Calculations on CoTaNbO₆ in #102 with HSE06 yield a highest Co on-site moment magnitude within atom-centered spheres of 2.64 μ_B.
Calculations on LaPdSn₅ in #123 with r2SCAN yield a volume-normalized absorption cross section of a small nanosphere in water (400–700 nm) of 12 μm²/μm³ and a volume-normalized absorption cross section of a small nanosphere in water (700–1350 nm) of 2.9 μm²/μm³.
With r2SCAN, we obtain for CeRuSi₃ in #107 an occupation n_5d per Ce atom of 2.4, a Ce 5d-band center vs. EF (occupied states) of -3.14 eV, an occupation n_4f per Ce atom of 1.1, a Ce 4f-band center vs. EF (occupied states) of -0.57 eV, an occupation n_4d per Ru atom of 7.6 and a Ru 4d-band center vs. EF (occupied states) of -2.85 eV.
With r²SCAN+rVV10, we obtain for Na₂ScPuTe₄ in #10 an occupation n_3d per Sc atom of 1.6, an occupied Sc 3d band center relative to the valence band maximum of -2.31 eV, an occupation n_6d per Pu atom of 2.2, an occupation n_5f per Pu atom of 5.4, an occupied Pu 5f band center relative to the valence band maximum of -0.82 eV and an occupation n_5s per Te atom of 1.7.
With r2SCAN, we obtain for LiTlSiF₆ in #149 an occupation n_2p per F atom of 5.7 and an occupied F 2p band center relative to the valence band maximum of -3.12 eV.
Calculations on ScAu₆Zn₅ in #65 with r2SCAN yield an average Bader charge of Sc of 1.67 e, an average Bader charge of Au of -0.76 e and an average Bader charge of Zn of 0.57 e.
With r2SCAN, we obtain for HfPtSi₂ in #63 a 44 component of the elastic stiffness tensor in Voigt notation of 82.7 GPa, a 55 component of the elastic stiffness tensor in Voigt notation of 87.8 GPa and a 66 component of the elastic stiffness tensor in Voigt notation of 88.2 GPa.
Calculations on CaIn₂ in #74 with r2SCAN yield a resistivity × MFP, worst axis of 33.0 ×10⁻¹⁶ Ω m².